We ran r²SCAN+rVV10 on polar orthorhombic (Pca21) HfO2 with Ti on 12.5% of the cation sites ((001) film at -2% biaxial strain, one quasi-random Hf28Ti4O64 cell, lowest unconstrained path found for polarization reversal in 32 formula units) (remark: not checked against measurements; the path passes a structure below both polar states) and found that its switching barrier is 23.8 meV per formula unit.
We ran r2SCAN on Ca-Hf co-doped wurtzite Al₀.₆₇Sc₀.₃₃N with 4.17% Ca and 4.17% Hf on the cation sites (stress-free, one quasi-random Al28Sc16Hf2Ca2N48 cell, lowest unconstrained path found for polarization reversal in 48 formula units) (remark: not checked against measurements) and found that its switching barrier is 65.3 meV per formula unit.
When polar orthorhombic (Pca21) HfO2 with Y on 6.25% of the cation sites and compensating vacancies on 1.56% of the O sites ((001) film at -2% biaxial strain, one quasi-random Hf30Y2O63 cell, uniform polarization reversal with the polar and spacer layers swapping roles) is calculated with r2SCAN (remark: not checked against measurements), the switching barrier is 70.5 meV per formula unit, the energy of the reversed state relative to the start, with the dopants left in place is 22.6 meV per formula unit and the spontaneous polarization (half the charge switched along c) is 53.5 μC/cm².
When Zn-Sn co-doped wurtzite AlN with 25% Zn and 25% Sn on the cation sites (stress-free, one quasi-random Al24Zn12Sn12N48 cell, lowest unconstrained path found for polarization reversal in 48 formula units) is calculated with HSE06 on r²SCAN+rVV10 geometries (remark: not checked against measurements), the switching barrier is 84.7 meV per formula unit.